Simulation summary

Formula & System & Theory & Remark & Molecular adsorption energy (negative if bound) [eV] \\
\hline
adsorbate-free (010) face of NiSi (Miller indices referred to the Pnma cell with b shortest) & MoCl5 adsorbed, 1.13 nm² surface unit cell & r²SCAN+rVV10 & not checked against measurements; the slab has a lower form & -4.58 \\
pristine Mo(110) & tricarbonyl(cycloheptatriene)molybdenum adsorbed, 1.12 nm² surface unit cell & optB88-vdW//r²SCAN+rVV10 & not checked against measurements; the adsorbed molecule has a nearly broken bond & -4.95 \\
pristine W(110) & MoF6 adsorbed on a full inhibitor layer of acetic acid (bound by AcOH → C2H3O2* + ½ H2; 7.4 per nm²), less one molecule per cell,, 1.48 nm² surface unit cell & rev-vdW-DF2//r²SCAN+rVV10 & not checked against measurements; the adsorbed precursor is ionized, so this holds only at about one per cell & -1.58 \\
a-Si$_3$N$_4$ with 4.3 NH$_2$/nm² and 4.3 NH/nm² & tetrakis(dimethylamido)hafnium adsorbed on a full inhibitor layer of dichlorodimethylsilane (bound by SiMe2Cl2 + H* → SiC2H6Cl* + HCl; 2.6 per nm²), 1.16 nm² surface unit cell & optB88-vdW//r²SCAN+rVV10 & not checked against measurements; one patch of a glass that a learned potential made; the slab has a lower form & -1.02 \\
Mo native oxide, modeled as a-MoO$_3$ with 4.1 OH/nm² & bis(acetylacetonato)dioxomolybdenum adsorbed, 1.46 nm² surface unit cell & r²SCAN+rVV10 & not checked against measurements; one patch of a glass that a learned potential made & -1.75 \\
amorphous TiO$_2$ with 4.1×10¹⁴ OH/cm² & H2O adsorbed on a full inhibitor layer of butylphosphonic acid (bound by BuPO3H2 + OH* → PC4H10O3* + H2O; 3.4 per nm²), 1.46 nm² surface unit cell & HSE06-D3(BJ)//r²SCAN+rVV10 & r2SCAN+rVV10 missed its lab check on layers' densities and losses; one patch of a glass that a learned potential made & -0.60 \\
amorphous SiO$_2$ with 4.1×10¹⁴ OH/cm² & tricarbonyl(trimethylenemethane)ruthenium adsorbed on a full inhibitor layer of methanesulfonic acid (bound by MeSO3H + OH* → CH3SO3* + H2O; 3.4 per nm²), less one molecule per cell,, 1.45 nm² surface unit cell & rev-vdW-DF2//r²SCAN+rVV10 & not checked against measurements; one patch of a glass that a learned potential made; the slab has a lower form & -0.75 \\
amorphous Al$_2$O$_3$ with 7.2×10¹⁴ OH/cm² & tricarbonyl(cycloheptatriene)molybdenum adsorbed on a full inhibitor layer of ethanol (bound by EtOH + OH* → C2H5O* + H2O; 5.4 per nm²), less one molecule per cell,, 1.11 nm² surface unit cell & ωB97M-V//r²SCAN+rVV10 & not checked against measurements; one patch of a glass that a learned potential made; the slab has a lower form & -1.02 \\
clean (100)-oriented TiN surface & bis(tert-butylimido)bis(dimethylamido)molybdenum adsorbed on a full inhibitor layer of ethanol (bound by EtOH → C2H5O* + ½ H2; 6.7 per nm²), less one molecule per cell,, 1.78 nm² surface unit cell & r²SCAN+rVV10 & not checked against measurements & -0.71 \\
(3 NH$_2$ + 1 NH$_3$) per 4 top Al atoms on AlN(0001) & MoF6 adsorbed, 1.00 nm² surface unit cell & HSE06-D3(BJ)//r²SCAN+rVV10 & not checked against measurements; includes a surface proton's move; the polar slab has an unscreened field & -1.60 \\
bare Ru(0001) & 3-hexyne adsorbed, 1.01 nm² cell & RPBE//r²SCAN+rVV10 & not checked against measurements & -1.53 \\
bare Cu(111) & (cyclopentadienyl)tris(dimethylamido)hafnium adsorbed on a full inhibitor layer of pyrrole (bound by pyrrole → C4H4N* + ½ H2; 4.0 per nm²), less one molecule per cell,, 1.48 nm² cell & optB88-vdW//r²SCAN+rVV10 & not checked against measurements & -1.30 \\
amorphous HfO$_2$ with 6.7×10¹⁴ OH/cm² & butylamine adsorbed, 1.19 nm² surface unit cell & optB88-vdW//r²SCAN+rVV10 & not checked against measurements; one patch of a glass that a learned potential made & -1.52 \\
amorphous WO$_3$ with an OH density of 4.1 nm⁻², as a model of native W oxide & HfCl4 adsorbed on a full inhibitor layer of acetic acid (bound by AcOH + OH* → C2H3O2* + H2O; 3.4 per nm²), 1.46 nm² surface unit cell & optB88-vdW//r²SCAN+rVV10 & not checked against measurements; one patch of a glass that a learned potential made & -1.43 \\
pristine Pt(111) & tricarbonyl(trimethylenemethane)ruthenium adsorbed on a full inhibitor layer of aniline (bound by aniline → aniline*; 1.8 per nm²), less one molecule per cell,, 1.67 nm² surface unit cell & rev-vdW-DF2//r²SCAN+rVV10 & not checked against measurements & -3.32 \\
hydroxylated monoclinic ZrO2(-111), with 4.5 bridging OH per nm², carrying the product of O-H* + RuO4 → O-RuO3(OH)* & H2 adsorbed, 1.33 nm² surface unit cell & optB88-vdW//r²SCAN+rVV10 & not checked against measurements & -0.10 \\
amorphous Ta$_2$O$_5$ with 4.7×10¹⁴ OH/cm² & tricarbonyl(cycloheptatriene)molybdenum adsorbed, 1.27 nm² surface unit cell & ωB97M-V//r²SCAN+rVV10 & not checked against measurements; one patch of a glass that a learned potential made; the slab has a lower form & -1.43 \\
amorphous Si2N2O with 1.7 NH2, 3.4 OH and 3.4 NH per nm² & GeCl4 adsorbed, 1.18 nm² cell & r²SCAN+rVV10 & not checked against measurements; includes a surface proton's move; one patch of a glass that a learned potential made; the slab has a lower form & -0.75 \\
Cu2O(100) with 5.6 bridging OH per nm² (a model of copper's native oxide), carrying the product of Ru(EtCp)2 → C14H17Ru* + H* (by C-H scission, and then H2O leaves to the gas, taking the surface's OH with it) & H2 adsorbed, 1.43 nm² surface unit cell & HSE06-D3(BJ)//r²SCAN+rVV10 & not checked against measurements; the precursor's own reaction is doubtful; the reference surface relaxed to a lower form & -0.13 \\